Relaxed structures from a DFT study of the reaction N-H* + Ti(OEt)4 → N-Ti(OEt)3* + EtOH (first ligand exchange) on β-Si3N4(0001) with 6.0 NH2 and 6.0 NH per nm²

They can include metastable forms, forms that only their symmetry keeps from distorting, and reference structures, such as a clean host or a free molecule. Many lattices were held, and may come from another functional. Learned potentials proposed many of the starting structures, and made any amorphous part.

A slab (8 C, 65 H, 69 N, 4 O, 45 Si and 1 Ti atoms), relaxed in r2SCAN+rVV10 with the first 60 atoms held:
192
Lattice="13.1581 0 0 -6.5791 11.3953 0 0 0 27.5" pbc="T T F"
H 10.907 0.976 6
H 6.859 1.361 6
H 1.971 1.461 6
H 4.328 4.775 6
H 0.28 5.159 6
H 8.55 5.26 6
H -2.251 8.573 6
H 6.859 8.958 6
H 1.971 9.058 6
H 4.546 1.866 6.36
H -0.657 2.727 6.36
H 9.268 3.005 6.359
H -2.033 5.664 6.36
H 5.922 6.525 6.36
H 2.69 6.803 6.359
H 4.546 9.463 6.36
H -0.657 10.323 6.36
H -3.89 10.602 6.359
N 8.772 0 7.197
Si 10.487 0.212 7.197
Si 7.731 1.378 7.197
Si 1.52 2.207 7.197
N -0.203 2.392 7.197
N 4.609 2.426 7.197
N 8.752 2.779 7.197
N 2.193 3.798 7.197
Si 3.908 4.011 7.197
Si 1.152 5.177 7.197
Si 8.099 6.006 7.197
N -1.97 6.225 7.197
N 6.376 6.19 7.197
N 2.173 6.577 7.197
N -4.386 7.597 7.197
Si -2.672 7.809 7.197
Si 7.731 8.975 7.197
Si 1.52 9.804 7.197
N -0.203 9.989 7.197
N 4.609 10.023 7.197
N -4.406 10.375 7.197
N 4.386 0 8.649
N 10.985 1.02 8.649
N 1.97 1.372 8.649
N 6.782 1.406 8.649
Si 5.059 1.591 8.649
Si -1.152 2.42 8.649
Si 9.251 3.586 8.649
N -2.193 3.798 8.649
N 4.406 4.818 8.649
N 0.203 5.205 8.649
N 8.549 5.171 8.649
Si -1.52 5.39 8.649
Si 5.427 6.218 8.649
Si 2.672 7.384 8.649
N 4.386 7.597 8.649
N -2.173 8.617 8.649
N 1.97 8.969 8.649
N 6.782 9.003 8.649
Si 5.059 9.188 8.649
Si -1.152 10.017 8.649
Si -3.908 11.183 8.649
N 8.772 0 10.133
Si 10.493 0.201 10.102
Si 7.738 1.39 10.101
Si 1.506 2.208 10.102
N -0.219 2.39 10.094
N 4.617 2.413 10.094
N 8.759 2.792 10.095
N 2.193 3.799 10.128
Si 3.913 3.998 10.1
Si 1.159 5.189 10.101
Si 8.085 6.007 10.102
N -1.964 6.211 10.094
N 6.361 6.192 10.094
N 2.182 6.59 10.094
N -4.386 7.597 10.134
Si -2.665 7.797 10.102
Si 7.738 8.988 10.101
Si 1.506 9.804 10.101
N -0.219 9.988 10.095
N 4.617 10.01 10.095
N -4.399 10.389 10.095
N 4.385 0 11.646
N 10.99 1.002 11.557
N 1.951 1.376 11.555
N 6.794 1.42 11.555
Si 5.074 1.587 11.555
Si -1.161 2.407 11.557
Si 9.247 3.601 11.556
N -2.192 3.797 11.647
N 4.414 4.801 11.552
N 0.215 5.22 11.551
N 8.53 5.174 11.557
Si -1.503 5.385 11.555
Si 5.416 6.207 11.555
Si 2.666 7.397 11.557
N -2.168 8.6 11.556
N 1.952 8.972 11.556
N 6.794 9.017 11.555
Si 5.074 9.184 11.556
Si -1.165 10.006 11.555
Si -3.914 11.2 11.556
N 4.385 7.597 11.65
N -0.159 2.412 12.94
N 4.561 2.448 12.939
N 8.756 2.725 12.939
N 6.422 6.225 12.937
N -2.024 6.25 12.933
N 2.173 6.52 12.94
N -0.159 10.02 12.938
N 4.562 10.048 12.94
N -4.407 10.325 12.938
Si 10.478 0.227 13.019
Si 7.725 1.363 13.014
Si 1.537 2.206 13.022
Si 3.896 4.023 13.012
Si 1.142 5.153 13.017
Si 8.116 6.009 13.018
Si -2.683 7.824 13.017
Si 7.725 8.962 13.014
Si 1.535 9.809 13.014
N 8.772 0 13.181
N 2.194 3.796 13.163
N -4.387 7.599 13.184
H 4.113 1.816 13.605
H 9.52 2.668 13.615
H -0.489 3.104 13.616
H -2.443 5.616 13.615
H 2.939 6.449 13.612
H 6.087 6.913 13.614
H 4.139 9.415 13.621
H -3.657 10.292 13.629
H -0.497 10.702 13.619
N 10.913 1.131 14.427
N 6.718 1.298 14.42
N 2.11 1.397 14.434
N 4.339 4.922 14.419
N 0.13 5.072 14.403
N 8.672 5.175 14.428
N -2.236 8.72 14.429
N 6.721 8.892 14.424
N 2.092 8.97 14.422
H 6.044 2.047 14.516
H 8.37 4.217 14.547
H 5.324 5.14 14.512
H -0.552 5.807 14.528
H 1.791 8.008 14.522
H 6.066 9.654 14.549
H 1.781 0.459 14.614
H 11.891 1.355 14.557
H -1.252 8.921 14.553
H 10.486 0.806 15.284
H 7.229 1.15 15.282
H 2.123 1.971 15.271
H 3.969 4.511 15.271
H 0.568 4.798 15.275
H 8.583 5.704 15.287
H -2.654 8.376 15.284
H 7.241 8.71 15.274
H 1.974 9.488 15.283
H 3.845 7.078 15.787
H 4.315 1.613 16.182
H 0.368 7.165 16.433
H 5.845 3.574 16.484
O 3.185 3.151 16.903
H -1.154 5.232 16.932
C 3.824 7.232 16.872
H 5.556 8.494 16.932
C 4.253 2.236 17.084
H 5.913 6.768 17.125
H 3.125 8.052 17.085
C 5.57 2.944 17.336
O 0.746 4.695 17.422
C -0.016 6.997 17.443
C 5.208 7.563 17.386
H 6.37 2.214 17.494
O 3.333 6.064 17.488
C -0.368 5.533 17.638
H -0.901 7.625 17.586
H 4.012 1.574 17.928
Ti 2.496 4.542 17.863
H 5.507 3.575 18.228
H 0.749 7.31 18.16
H 5.202 7.684 18.473
H -0.753 5.36 18.653
O 2.699 4.251 19.632
H 5.107 5.418 19.958
H 5.087 3.852 20.794
C 3.194 4.884 20.791
C 4.708 4.877 20.821
H 2.818 5.916 20.831
H 2.79 4.353 21.663
H 5.076 5.358 21.731

A slab (6 C, 59 H, 69 N, 3 O, 45 Si and 1 Ti atoms), relaxed in r2SCAN+rVV10 with the first 60 atoms held:
183
Lattice="13.1581 0 0 -6.5791 11.3953 0 0 0 27.5" pbc="T T F"
H 10.907 0.976 6
H 6.859 1.361 6
H 1.971 1.461 6
H 4.328 4.775 6
H 0.28 5.159 6
H 8.55 5.26 6
H -2.251 8.573 6
H 6.859 8.958 6
H 1.971 9.058 6
H 4.546 1.866 6.36
H -0.657 2.727 6.36
H 9.269 3.005 6.359
H -2.033 5.664 6.36
H 5.922 6.525 6.36
H 2.689 6.803 6.359
H 4.546 9.463 6.36
H -0.657 10.323 6.36
H -3.89 10.602 6.359
N 8.772 0 7.197
Si 10.487 0.212 7.197
Si 7.731 1.379 7.197
Si 1.52 2.207 7.197
N -0.203 2.392 7.197
N 4.609 2.426 7.197
N 8.752 2.779 7.197
N 2.193 3.798 7.197
Si 3.908 4.011 7.197
Si 1.152 5.177 7.197
Si 8.099 6.006 7.197
N -1.97 6.225 7.197
N 6.376 6.191 7.197
N 2.173 6.577 7.197
N -4.386 7.597 7.197
Si -2.672 7.809 7.197
Si 7.731 8.975 7.197
Si 1.52 9.804 7.197
N -0.203 9.989 7.197
N 4.609 10.023 7.197
N -4.406 10.375 7.197
N 4.386 0 8.649
N 10.985 1.02 8.649
N 1.97 1.372 8.649
N 6.783 1.406 8.649
Si 5.059 1.591 8.649
Si -1.152 2.42 8.649
Si 9.251 3.586 8.649
N -2.193 3.799 8.649
N 4.406 4.818 8.649
N 0.203 5.205 8.649
N 8.549 5.171 8.649
Si -1.52 5.389 8.649
Si 5.427 6.218 8.649
Si 2.672 7.384 8.649
N 4.386 7.597 8.649
N -2.173 8.617 8.649
N 1.97 8.969 8.649
N 6.782 9.003 8.649
Si 5.059 9.188 8.649
Si -1.152 10.017 8.649
Si -3.908 11.183 8.649
N 8.772 -0.001 10.132
Si 10.492 0.201 10.101
Si 7.739 1.391 10.103
Si 1.505 2.207 10.102
N -0.219 2.392 10.093
N 4.618 2.413 10.094
N 8.761 2.792 10.094
N 2.193 3.798 10.134
Si 3.914 3.997 10.1
Si 1.159 5.189 10.101
Si 8.086 6.006 10.102
N -1.961 6.212 10.094
N 6.361 6.19 10.094
N 2.183 6.589 10.093
N -4.386 7.597 10.132
Si -2.665 7.797 10.101
Si 7.737 8.988 10.102
Si 1.505 9.804 10.1
N -0.219 9.988 10.092
N 4.617 10.01 10.095
N -4.4 10.39 10.095
N 4.384 0 11.645
N 10.99 1.003 11.552
N 1.949 1.375 11.557
N 6.798 1.421 11.556
Si 5.08 1.585 11.555
Si -1.165 2.409 11.554
Si 9.245 3.6 11.558
N -2.193 3.799 11.646
N 4.412 4.802 11.555
N 0.217 5.224 11.557
N 8.531 5.175 11.556
Si -1.505 5.386 11.556
Si 5.419 6.207 11.555
Si 2.67 7.401 11.552
N 4.388 7.598 11.65
N -2.168 8.6 11.555
N 1.948 8.969 11.553
N 6.793 9.018 11.557
Si 5.073 9.187 11.558
Si -1.164 10.007 11.553
Si -3.912 11.198 11.556
N -0.155 2.432 12.932
N 4.558 2.449 12.933
N 8.751 2.726 12.938
N 6.423 6.221 12.938
N -2.018 6.251 12.937
N 2.196 6.51 12.939
N -0.161 10.024 12.932
N 4.556 10.054 12.938
N -4.404 10.322 12.94
Si 10.474 0.238 13.021
Si 7.719 1.367 13.03
Si 1.536 2.208 13.018
Si 3.899 4.018 13.011
Si 1.145 5.157 13.018
Si 8.118 6.006 13.02
Si -2.681 7.824 13.017
Si 7.723 8.96 13.018
Si 1.532 9.811 13.015
N 8.769 0 13.187
N 2.195 3.797 13.186
N -4.386 7.598 13.184
H 4.149 1.815 13.62
H 9.506 2.672 13.626
H -0.495 3.114 13.612
H -2.44 5.617 13.618
H 2.984 6.408 13.583
H 6.089 6.907 13.616
H 4.177 9.425 13.645
H -3.642 10.268 13.617
H -0.495 10.712 13.609
H 1.843 7.93 14.283
N 10.914 1.157 14.411
N 6.722 1.297 14.42
N 2.094 1.373 14.427
N 4.347 4.923 14.42
N 0.144 5.1 14.423
N 8.679 5.175 14.425
N -2.234 8.728 14.422
N 1.996 8.936 14.425
N 6.717 8.886 14.427
H 1.787 0.416 14.547
H 11.898 1.381 14.492
H 5.333 5.131 14.525
H -1.25 8.935 14.544
H 6.045 2.022 14.601
H 8.382 4.218 14.56
H -0.526 5.846 14.553
H 6.062 9.644 14.575
H 10.568 0.715 15.257
H 7.074 0.854 15.259
H 2.01 1.9 15.287
H 3.962 4.543 15.276
H 0.628 4.88 15.284
H 8.624 5.708 15.283
H -2.652 8.393 15.281
H 7.228 8.679 15.276
H -1.887 11.197 15.842
Ti 2.049 9.499 16.229
H 2.51 6.137 16.344
H 4.617 7.458 16.278
O 3.57 10.464 16.533
H 6.099 11.311 16.519
O 0.581 10.479 16.689
C -1.689 11.279 16.913
H 5.231 0.901 17.126
C 2.803 6.747 17.211
C 4.302 6.97 17.205
O 2.096 7.967 17.157
H -1.007 9.247 17.151
H 4.831 6.015 17.283
H 6.035 9.715 17.287
C -0.65 10.267 17.355
C 5.787 10.771 17.417
H -2.626 11.109 17.452
C 4.296 10.937 17.646
H 10.631 0.602 17.805
H 2.492 6.215 18.12
H 4.596 7.597 18.053
H 6.351 11.16 18.27
H -0.482 10.342 18.438
H 3.991 10.394 18.553

A slab (6 C, 59 H, 69 N, 3 O, 45 Si and 1 Ti atoms), relaxed in r2SCAN+rVV10 with the first 60 atoms held:
183
Lattice="13.1581 0 0 -6.5791 11.3953 0 0 0 27.5" pbc="T T F"
H 10.907 0.976 6
H 6.859 1.361 6
H 1.971 1.461 6
H 4.328 4.775 6
H 0.28 5.159 6
H 8.55 5.26 6
H -2.251 8.573 6
H 6.859 8.958 6
H 1.971 9.058 6
H 4.546 1.866 6.36
H -0.657 2.727 6.36
H 9.269 3.005 6.359
H -2.033 5.664 6.36
H 5.922 6.525 6.36
H 2.689 6.803 6.359
H 4.546 9.463 6.36
H -0.657 10.323 6.36
H -3.89 10.602 6.359
N 8.772 0 7.197
Si 10.487 0.212 7.197
Si 7.731 1.379 7.197
Si 1.52 2.207 7.197
N -0.203 2.392 7.197
N 4.609 2.426 7.197
N 8.752 2.779 7.197
N 2.193 3.798 7.197
Si 3.908 4.011 7.197
Si 1.152 5.177 7.197
Si 8.099 6.006 7.197
N -1.97 6.225 7.197
N 6.376 6.191 7.197
N 2.173 6.577 7.197
N -4.386 7.597 7.197
Si -2.672 7.809 7.197
Si 7.731 8.975 7.197
Si 1.52 9.804 7.197
N -0.203 9.989 7.197
N 4.609 10.023 7.197
N -4.406 10.375 7.197
N 4.386 0 8.649
N 10.985 1.02 8.649
N 1.97 1.372 8.649
N 6.783 1.406 8.649
Si 5.059 1.591 8.649
Si -1.152 2.42 8.649
Si 9.251 3.586 8.649
N -2.193 3.799 8.649
N 4.406 4.818 8.649
N 0.203 5.205 8.649
N 8.549 5.171 8.649
Si -1.52 5.389 8.649
Si 5.427 6.218 8.649
Si 2.672 7.384 8.649
N 4.386 7.597 8.649
N -2.173 8.617 8.649
N 1.97 8.969 8.649
N 6.782 9.003 8.649
Si 5.059 9.188 8.649
Si -1.152 10.017 8.649
Si -3.908 11.183 8.649
Si 10.493 0.201 10.101
Si 7.739 1.39 10.103
Si 1.506 2.207 10.102
N -0.218 2.393 10.093
N 4.618 2.413 10.095
N 8.76 2.792 10.094
N 2.193 3.798 10.134
Si 3.915 3.998 10.101
Si 1.159 5.189 10.102
Si 8.086 6.006 10.102
N -1.961 6.212 10.094
N 6.36 6.19 10.094
N 2.183 6.589 10.094
N -4.386 7.597 10.132
Si -2.665 7.797 10.101
Si 7.738 8.987 10.102
Si 1.505 9.804 10.101
N -0.219 9.988 10.092
N 4.617 10.009 10.095
N -4.4 10.389 10.094
N 2.193 11.394 10.133
N 4.384 0 11.644
N 10.991 1.004 11.551
N 1.95 1.375 11.556
N 6.797 1.42 11.556
Si 5.079 1.585 11.555
Si -1.164 2.41 11.553
Si 9.245 3.6 11.557
N -2.193 3.8 11.645
N 4.412 4.801 11.555
N 0.217 5.224 11.557
N 8.531 5.174 11.555
Si -1.505 5.386 11.556
Si 5.419 6.206 11.556
Si 2.67 7.401 11.553
N -2.168 8.6 11.554
N 1.949 8.97 11.554
N 6.793 9.017 11.556
Si 5.073 9.186 11.558
Si -1.164 10.007 11.552
Si -3.913 11.198 11.556
N 4.388 7.597 11.651
N -0.154 2.435 12.931
N 4.562 2.448 12.935
N 8.752 2.726 12.939
N 6.423 6.218 12.939
N -2.018 6.251 12.937
N 2.194 6.511 12.939
N -0.16 10.027 12.932
N 4.557 10.055 12.937
N -4.405 10.32 12.938
Si 10.476 0.239 13.02
Si 7.72 1.366 13.027
Si 1.537 2.208 13.018
Si 3.9 4.018 13.013
Si 1.146 5.156 13.019
Si 8.119 6.005 13.019
Si -2.683 7.824 13.015
Si 7.721 8.959 13.017
Si 1.533 9.812 13.018
N 8.772 0.001 13.187
N 2.196 3.796 13.187
N -4.387 7.597 13.182
H 4.157 1.814 13.625
H 9.509 2.668 13.624
H -0.493 3.119 13.61
H -2.441 5.618 13.617
H 2.979 6.414 13.588
H 6.09 6.905 13.617
H 4.185 9.426 13.647
H -3.642 10.267 13.616
H -0.494 10.716 13.608
H 1.821 7.935 14.301
N 10.919 1.16 14.408
N 6.723 1.29 14.425
N 2.088 1.365 14.424
N 4.346 4.924 14.421
N 0.144 5.099 14.423
N 8.686 5.176 14.423
N -2.233 8.729 14.418
N 1.992 8.939 14.432
N 6.717 8.879 14.425
H 1.781 0.406 14.53
H 11.903 1.388 14.479
H 5.33 5.133 14.53
H -1.246 8.926 14.53
H 6.071 2.04 14.604
H 8.393 4.218 14.561
H -0.527 5.845 14.55
H 6.059 9.631 14.584
H 10.592 0.705 15.255
H 7.162 0.936 15.267
H 1.986 1.882 15.288
H 3.953 4.554 15.277
H 0.628 4.882 15.284
H 8.64 5.71 15.281
H -2.64 8.388 15.28
H 7.224 8.657 15.272
H -1.205 10.817 16.113
Ti 2.123 9.517 16.228
H 4.615 7.413 16.26
H 2.484 6.136 16.367
O 3.711 10.386 16.491
H 6.225 11.271 16.467
O 0.74 10.585 16.715
C -0.633 10.64 17.035
H -0.932 8.502 17.079
C 2.795 6.754 17.223
C 4.298 6.95 17.2
O 2.105 7.981 17.156
H 4.809 5.987 17.295
H 6.181 9.705 17.294
C 5.914 10.761 17.383
C 4.419 10.912 17.593
H 5.786 0.111 17.692
H 10.737 0.579 17.713
C -1.104 9.372 17.72
H -2.174 9.436 17.942
H 4.611 7.589 18.031
H 2.485 6.239 18.142
H 6.466 11.19 18.225
H 4.113 10.398 18.517
H -0.562 9.21 18.656

A slab (6 C, 59 H, 69 N, 3 O, 45 Si and 1 Ti atoms), relaxed in r2SCAN+rVV10 with the first 60 atoms held:
183
Lattice="13.1581 0 0 -6.5791 11.3953 0 0 0 27.5" pbc="T T F"
H 10.907 0.976 6
H 6.859 1.361 6
H 1.971 1.461 6
H 4.328 4.775 6
H 0.28 5.159 6
H 8.55 5.26 6
H -2.251 8.573 6
H 6.859 8.958 6
H 1.971 9.058 6
H 4.546 1.866 6.36
H -0.657 2.727 6.36
H 9.269 3.005 6.359
H -2.033 5.664 6.36
H 5.922 6.525 6.36
H 2.689 6.803 6.359
H 4.546 9.463 6.36
H -0.657 10.323 6.36
H -3.89 10.602 6.359
N 8.772 0 7.197
Si 10.487 0.212 7.197
Si 7.731 1.379 7.197
Si 1.52 2.207 7.197
N -0.203 2.392 7.197
N 4.609 2.426 7.197
N 8.752 2.779 7.197
N 2.193 3.798 7.197
Si 3.908 4.011 7.197
Si 1.152 5.177 7.197
Si 8.099 6.006 7.197
N -1.97 6.225 7.197
N 6.376 6.191 7.197
N 2.173 6.577 7.197
N -4.386 7.597 7.197
Si -2.672 7.809 7.197
Si 7.731 8.975 7.197
Si 1.52 9.804 7.197
N -0.203 9.989 7.197
N 4.609 10.023 7.197
N -4.406 10.375 7.197
N 4.386 0 8.649
N 10.985 1.02 8.649
N 1.97 1.372 8.649
N 6.783 1.406 8.649
Si 5.059 1.591 8.649
Si -1.152 2.42 8.649
Si 9.251 3.586 8.649
N -2.193 3.799 8.649
N 4.406 4.818 8.649
N 0.203 5.205 8.649
N 8.549 5.171 8.649
Si -1.52 5.389 8.649
Si 5.427 6.218 8.649
Si 2.672 7.384 8.649
N 4.386 7.597 8.649
N -2.173 8.617 8.649
N 1.97 8.969 8.649
N 6.782 9.003 8.649
Si 5.059 9.188 8.649
Si -1.152 10.017 8.649
Si -3.908 11.183 8.649
Si 10.492 0.2 10.099
Si 7.739 1.388 10.101
Si 1.506 2.208 10.102
N -0.219 2.394 10.094
N 4.616 2.413 10.094
N 8.761 2.791 10.093
N 2.193 3.798 10.133
Si 3.914 3.998 10.101
Si 1.161 5.19 10.101
Si 8.085 6.005 10.101
N -1.961 6.212 10.094
N 6.36 6.189 10.095
N 2.183 6.591 10.096
N -4.386 7.595 10.13
Si -2.665 7.798 10.101
Si 7.739 8.986 10.1
Si 1.505 9.802 10.106
N -0.22 9.989 10.093
N 4.618 10.01 10.094
N -4.401 10.39 10.094
N 2.194 11.394 10.13
N 4.382 0 11.643
N 10.995 1.002 11.552
N 1.943 1.374 11.559
N 6.794 1.419 11.552
Si 5.076 1.585 11.554
Si -1.164 2.41 11.553
Si 9.248 3.599 11.554
N -2.192 3.801 11.647
N 4.413 4.798 11.556
N 0.217 5.221 11.556
N 8.532 5.172 11.555
Si -1.504 5.388 11.554
Si 5.417 6.204 11.556
Si 2.666 7.405 11.558
N -2.171 8.6 11.554
N 1.945 8.972 11.562
N 6.797 9.012 11.554
Si 5.077 9.181 11.551
Si -1.165 10.007 11.554
Si -3.914 11.198 11.556
N 4.388 7.595 11.65
N -0.162 2.441 12.944
N 4.556 2.446 12.935
N 8.761 2.712 12.931
N 6.424 6.215 12.939
N -2.016 6.251 12.937
N 2.187 6.517 12.939
N -0.163 10.016 12.931
N 4.569 10.051 12.929
N -4.406 10.322 12.938
Si 10.468 0.223 13.012
Si 7.719 1.354 13.019
Si 1.536 2.209 13.021
Si 3.898 4.019 13.016
Si 1.15 5.163 13.014
Si 8.12 6.005 13.017
Si -2.679 7.826 13.02
Si 7.725 8.959 13.016
Si 1.526 9.801 13.04
N 2.193 3.797 13.182
N -4.385 7.595 13.183
N 2.193 11.387 13.169
H 4.149 1.812 13.623
H 9.499 2.691 13.633
H -0.465 3.177 13.587
H -2.441 5.618 13.616
H 2.958 6.445 13.606
H 6.09 6.902 13.616
H -3.648 10.277 13.621
H -0.507 10.665 13.64
H 4.24 9.417 13.652
H 11.911 1.444 14.308
N 10.967 1.059 14.437
N 6.733 1.308 14.43
N 2.086 1.373 14.428
N 4.342 4.923 14.425
N 0.142 5.093 14.42
N 8.682 5.166 14.422
N -2.235 8.726 14.426
N 6.729 8.883 14.429
H 6.068 2.065 14.526
H 5.328 5.12 14.543
H -0.524 5.846 14.536
H 1.863 7.99 14.546
N 1.944 8.994 14.488
H 1.772 0.421 14.557
H 8.349 4.221 14.566
H -1.252 8.919 14.57
H 6.088 9.644 14.618
H 2.598 9.381 15.153
H 7.314 1.222 15.259
H 2.017 1.904 15.287
H 3.934 4.572 15.282
H 0.656 4.926 15.277
H 8.637 5.705 15.278
H -2.678 8.414 15.281
H 7.241 8.626 15.264
H 4.574 7.585 15.782
H 10.871 3.778 15.91
Ti 10.598 0.548 16.226
O 4.307 10.158 16.415
H 0.846 10.722 16.63
O 8.844 0.811 16.658
H -0.067 2.967 16.681
C 4.303 7.786 16.822
H 3.214 7.74 16.914
C -1.998 3.885 16.96
H -1.61 4.899 17.098
O 11.726 1.543 17.209
H 5.917 9.168 17.209
C -0.945 2.861 17.334
C 4.819 9.144 17.254
H 6.333 1.456 17.366
C 1.338 11.386 17.355
H 4.735 7.001 17.45
H 10.271 3.763 17.584
C 6.894 0.844 18.077
H 1.874 10.746 18.072
H 4.533 9.352 18.295
H -0.611 3.006 18.369
H 6.185 0.207 18.612
H 7.382 1.506 18.797

A slab (6 C, 59 H, 69 N, 3 O, 45 Si and 1 Ti atoms), relaxed in r2SCAN+rVV10 with the first 60 atoms held:
183
Lattice="13.1581 0 0 -6.5791 11.3953 0 0 0 27.5" pbc="T T F"
H 10.907 0.976 6
H 6.859 1.361 6
H 1.971 1.461 6
H 4.328 4.775 6
H 0.28 5.159 6
H 8.55 5.26 6
H -2.251 8.573 6
H 6.859 8.958 6
H 1.971 9.058 6
H 4.546 1.866 6.36
H -0.657 2.727 6.36
H 9.268 3.005 6.359
H -2.033 5.664 6.36
H 5.922 6.525 6.36
H 2.69 6.803 6.359
H 4.546 9.463 6.36
H -0.657 10.323 6.36
H -3.89 10.602 6.359
N 8.772 0 7.197
Si 10.487 0.212 7.197
Si 7.731 1.378 7.197
Si 1.52 2.207 7.197
N -0.203 2.392 7.197
N 4.609 2.426 7.197
N 8.752 2.779 7.197
N 2.193 3.798 7.197
Si 3.908 4.011 7.197
Si 1.152 5.177 7.197
Si 8.099 6.006 7.197
N -1.97 6.225 7.197
N 6.376 6.19 7.197
N 2.173 6.577 7.197
N -4.386 7.597 7.197
Si -2.672 7.809 7.197
Si 7.731 8.975 7.197
Si 1.52 9.804 7.197
N -0.203 9.989 7.197
N 4.609 10.023 7.197
N -4.406 10.375 7.197
N 4.386 0 8.649
N 10.985 1.02 8.649
N 1.97 1.372 8.649
N 6.782 1.406 8.649
Si 5.059 1.591 8.649
Si -1.152 2.42 8.649
Si 9.251 3.586 8.649
N -2.193 3.798 8.649
N 4.406 4.818 8.649
N 0.203 5.205 8.649
N 8.549 5.171 8.649
Si -1.52 5.39 8.649
Si 5.427 6.218 8.649
Si 2.672 7.384 8.649
N 4.386 7.597 8.649
N -2.173 8.617 8.649
N 1.97 8.969 8.649
N 6.782 9.003 8.649
Si 5.059 9.188 8.649
Si -1.152 10.017 8.649
Si -3.908 11.183 8.649
N 8.772 -0.001 10.132
Si 10.492 0.2 10.101
Si 7.738 1.39 10.103
Si 1.506 2.207 10.102
N -0.218 2.393 10.093
N 4.618 2.413 10.095
N 8.759 2.792 10.094
N 2.193 3.798 10.134
Si 3.914 3.998 10.101
Si 1.159 5.189 10.102
Si 8.086 6.006 10.102
N -1.962 6.212 10.094
N 6.36 6.191 10.095
N 2.183 6.589 10.094
N -4.386 7.597 10.133
Si -2.665 7.798 10.101
Si 7.737 8.987 10.102
Si 1.505 9.804 10.101
N -0.219 9.988 10.093
N 4.617 10.01 10.096
N -4.4 10.39 10.095
N 4.384 0 11.645
N 10.991 1.004 11.551
N 1.95 1.375 11.557
N 6.797 1.418 11.556
Si 5.079 1.585 11.556
Si -1.164 2.41 11.553
Si 9.244 3.6 11.557
N -2.194 3.799 11.645
N 4.412 4.802 11.555
N 0.216 5.222 11.557
N 8.531 5.175 11.556
Si -1.506 5.385 11.555
Si 5.418 6.208 11.556
Si 2.669 7.402 11.554
N -2.169 8.6 11.555
N 1.949 8.971 11.554
N 6.794 9.018 11.557
Si 5.074 9.188 11.559
Si -1.164 10.007 11.553
Si -3.913 11.198 11.557
N 4.387 7.599 11.652
N -0.154 2.433 12.931
N 4.565 2.45 12.936
N 8.749 2.727 12.938
N -2.02 6.249 12.936
N 6.422 6.22 12.939
N 2.191 6.511 12.938
N -0.16 10.027 12.931
N 4.562 10.058 12.94
N -4.404 10.321 12.941
Si 10.476 0.24 13.019
Si 7.72 1.365 13.027
Si 1.537 2.208 13.019
Si 3.901 4.018 13.014
Si 1.146 5.156 13.017
Si 8.117 6.006 13.02
Si -2.682 7.822 13.016
Si 7.723 8.959 13.019
Si 1.533 9.811 13.019
N 8.773 -0.001 13.186
N 2.197 3.796 13.185
N -4.387 7.597 13.184
H 4.164 1.816 13.628
H 9.51 2.667 13.619
H -0.492 3.119 13.608
H -2.442 5.615 13.617
H 2.972 6.422 13.592
H 6.088 6.908 13.616
H 4.188 9.43 13.649
H -3.643 10.272 13.621
H -0.495 10.712 13.61
H 1.786 7.935 14.313
N 10.908 1.18 14.399
N 6.73 1.285 14.431
N 2.09 1.373 14.429
N 4.345 4.924 14.422
N 0.143 5.097 14.422
N 8.679 5.174 14.425
N -2.224 8.721 14.422
N 1.981 8.935 14.432
N 6.716 8.885 14.427
H 1.778 0.418 14.55
H 11.889 1.407 14.494
H 5.33 5.13 14.534
H -1.234 8.909 14.525
H 6.085 2.039 14.616
H 8.387 4.214 14.553
H -0.525 5.844 14.552
H 6.05 9.633 14.569
H 10.536 0.785 15.256
H 7.192 0.942 15.266
H 2.008 1.903 15.287
H 3.948 4.556 15.278
H 0.628 4.878 15.282
H 8.617 5.703 15.285
H -2.619 8.365 15.284
H 7.221 8.675 15.279
H -0.966 10.622 16.085
Ti 2.271 9.51 16.212
H 4.627 7.286 16.31
O 3.916 10.257 16.368
H 2.447 6.089 16.469
H 5.707 11.219 16.474
O 0.984 10.694 16.734
C -0.399 10.592 17.025
C 5.083 10.553 17.088
O 2.15 7.99 17.155
H 5.656 9.627 17.243
C 2.783 6.738 17.291
C 4.293 6.869 17.266
H 5.943 1.3 17.429
H 4.765 5.89 17.395
H -0.604 9.628 17.514
C 5.749 0.342 17.92
H 4.677 0.274 18.13
H 4.63 7.523 18.075
H 2.447 6.287 18.234
H 10.769 0.731 18.262
C 4.763 11.209 18.418
H 6.295 0.323 18.866
H 12.262 0.064 18.954
H 4.169 10.536 19.042
